DFT results

Crystal	Space group	Case	Functional	Remark	Result	expt.
TiO2-II	Pbcn	(110) surface, 10.5 Å film	Buckingham (force field)	-	surface energy 1.81 J/m2	TiO2 (rutile, P42/mnm): mean surface energy 2.2 J/m² (anhydrous surface)
orthorhombic ordered W₀.₅Mo₀.₅(010)	#38	thickness t = 6.7 Å	AM05	doubtful: it includes the strain energy of another functional's geometry	surface energy 3.61 J/m2	-
ScTa5Nb3	Imm2	-	r2SCAN-L	doubtful: it includes the strain energy of another functional's geometry	energy of mixing from ScNb8 and ScTa8 in the I4/mmm structure -5.074 meV/atom	-
orthorhombic Ti₆NbBi	#38	-	r2SCAN meta-GGA	-	elastic Debye temperature 304.5 K	-
Ag (silver)	-	-	WC	doubtful	density of states within about 0.4 eV of the Fermi level 0.326 states/eV per atom	-
hexagonal Ag₂PdSn	#187	Cd-for-Pd substitution (Cd(Pd)), substituted fraction x = 1/9	vdW-DF2	doubtful	density of states within about 0.4 eV of the Fermi level 0.463 states/eV per atom	-
monoclinic Bi₄Se₃SCl₄	#6	-	rev-vdW-DF2	-	hole mass (harmonic mean over directions) 2.437 m_e	-
ScIrAu2	P4/mmm	Hf substituting for Sc, 1 in 8	HSE06 hybrid DFT	-	substitution energy 0.48 eV	-
K2TeSe3	P21/c	(001) surface, 6.3 Å film	HSE06 hybrid DFT	-	surface energy 0.09 J/m2	-
tetragonal MnFeCoPd(110)	#99	thickness t = 7.7 Å	GAM	-	density of states within about 0.2 eV of the Fermi level 0.809 states/eV per atom; spin polarisation near the Fermi level -62.28 %; largest spin moment on one atom 4.048 μB	-
orthorhombic TiPtAu₇	#44	-	HSE06 hybrid DFT	-	calculated band gap 0.00 eV	-
hexagonal LaPtAs(112̄0)	#187	thickness t = 4.3 Å	N12	-	work function 3.22 eV	-